{"formula": "gallium zinc oxide (amorphous, 1 Ga per 2 Zn)", "case": "Zn atom (bonded to 4 O and 1 H; to 4 O without the defect; 1.73 Å from the defect) at interstitial H (charge -1; as H on metal; nearest metals Zn at 1.6 Å, Zn at 1.7 Å, Zn at 2.0 Å, Zn at 2.7 Å and Zn at 3.4 Å)", "xc": "HSE06 on r2SCAN geometries", "remark": "such values missed their lab check; a learned potential made the glass; usually not the lowest form at this charge", "quadrupole coupling C_Q of ⁶⁷Zn [MHz]": -10.5}
{"formula": "gallium zinc oxide (amorphous, 1 Ga per 1 Zn)", "case": "Zn atom (bonded to 4 O at 1.90 to 1.99 Å), defect-free, melt-quenched sample 6", "xc": "r2SCAN meta-GGA", "remark": "such values missed their lab check; a learned potential made the glass", "quadrupole coupling C_Q of ⁶⁷Zn [MHz]": -9.7, "field-gradient asymmetry η": 0.67}
{"formula": "amorphous mixed oxide of indium, gallium and zinc in the atomic proportions 4:2:3", "case": "Zn atom (bonded to 3 O and 1 H; to 4 O without the defect; 1.84 Å from the defect) at an O vacancy holding two H (charge 0; as two H on metals; the missing O was bonded to 1 In, 1 Ga and 2 Zn; nearest metals Ga at 1.6 Å, Zn at 1.9 Å, In at 2.5 Å, Zn at 2.7 Å and Zn at 3.4 Å)", "xc": "LAK on r2SCAN geometries", "remark": "such values missed their lab check; a learned potential made the glass", "quadrupole coupling C_Q of ⁶⁷Zn [MHz]": -23.8}
{"formula": "amorphous Ga-Zn oxide (Ga:Zn = 1:5)", "case": "Zn atom (bonded to 4 O at 1.87 to 2.27 Å), defect-free, quenched sample 7", "xc": "r2SCAN meta-GGA", "remark": "such values missed their lab check; a learned potential made the glass", "quadrupole coupling C_Q of ⁶⁷Zn [MHz]": 39.1, "field-gradient asymmetry η": 0.62}
{"formula": "amorphous mixed oxide of indium, gallium and zinc in the atomic proportions 3:1:1", "case": "Zn atom (bonded to 4 O; 3.98 Å from the defect) at an O vacancy (charge +2; the missing O was bonded to 3 In and 1 Zn; nearest metals In at 2.5 Å, In at 2.6 Å, Zn at 2.7 Å, In at 2.9 Å and In at 3.4 Å)", "xc": "r2SCAN meta-GGA", "remark": "such values missed their lab check; a learned potential made the glass", "quadrupole coupling C_Q of ⁶⁷Zn [MHz]": 18.9, "field-gradient asymmetry η": 0.36}
{"formula": "amorphous mixed oxide of indium, gallium and zinc in the atomic proportions 1:4:1", "case": "Zn atom (bonded to 4 O; to 5 O without the defect; 2.71 Å from the defect) at an O vacancy holding one H (charge +1; as H on metal; the missing O was bonded to 2 Ga and 1 Zn; nearest metals Ga at 1.7 Å, Ga at 2.2 Å, Zn at 2.7 Å, Ga at 2.9 Å and Ga at 3.5 Å)", "xc": "LAK on r2SCAN geometries", "remark": "such values missed their lab check; a learned potential made the glass", "quadrupole coupling C_Q of ⁶⁷Zn [MHz]": 26.9}
{"formula": "amorphous In-Zn oxide (In:Zn = 1:1)", "case": "Zn atom (bonded to 4 O; 3.70 Å from the defect) at interstitial H (charge +1; as a hydroxyl; nearest metals Zn at 2.3 Å, Zn at 2.3 Å, Zn at 2.6 Å, In at 2.6 Å and In at 2.8 Å)", "xc": "HSE06 on r2SCAN geometries", "remark": "such values missed their lab check; a learned potential made the glass", "quadrupole coupling C_Q of ⁶⁷Zn [MHz]": 19.8}
{"formula": "amorphous mixed oxide of indium, gallium and zinc in the atomic proportions 1:1:2", "case": "Zn atom (bonded to 3 O; to 4 O without the defect; 2.25 Å from the defect) at an O vacancy with one H 3.7 Å away (charge -1; as H on metal; the missing O was bonded to 2 Ga and 1 Zn; the metals nearest to the vacant site are Zn at 1.4 Å, In at 1.9 Å, Zn at 2.3 Å, Ga at 3.0 Å and Zn at 3.3 Å)", "xc": "LAK on r2SCAN geometries", "remark": "such values missed their lab check; a learned potential made the glass; metals trap two of the electrons, and in HSE06 such forms are almost never as stable as charge +1", "quadrupole coupling C_Q of ⁶⁷Zn [MHz]": 46.9}